NiAs-type ZrTe (space group #194) by GGA-PBE → density 7.54 g/cm³, energy above competing phases 56 meV/atom, cohesive energy 5.16 eV/atom, states at Fermi level 0.37 per eV per atom
MnAl2O4 spinel (space group Fd-3m) by r²SCAN → net magnetic moment 0.00 μB/atom
LiNdTeS (space group #166) by r²SCAN (remark: 4f levels left out) → theoretical band gap 1.29 eV
Tl2AgCuS2 (space group P2/m) by optB86b-vdW → volume 24.1 Å³/atom
tetragonal CsAuCl3 perovskite (space group I4/mmm) by HSEsol → theoretical band gap 1.55 eV
HfSnO4 (space group #13) by HSE → volume 12.1 Å³/atom
Cd(OCN)2 (space group #12) by r2SCAN+rVV10 → volume 13.8 Å³/atom
LiFeF4 (space group #5) by a study of an altermagnet's splitting in HSE06 (with r2SCAN+U's k-mesh correction) → mean altermagnetic splitting in HSE06 0.043 eV
TiPtSi (space group #189) by r²SCAN → theoretical band gap 0.00 eV
TiCoAs (space group #62) by GGA-PBE → volume 13.6 Å³/atom
RbNa2ScF6 (space group R3c) by HSE → theoretical least direct gap 8.89 eV
V2FePt3 (space group #65) by r²SCAN → energy above competing phases 29 meV/atom, states at Fermi level 0.59 per eV per atom